Calculated properties

1. orthorhombic SnZrSe4 (#74), (110) slab, 10.9 Å film: MS2 (remark: doubtful: it includes the strain energy of another functional's geometry) surface energy per unit area 0.3 J m⁻²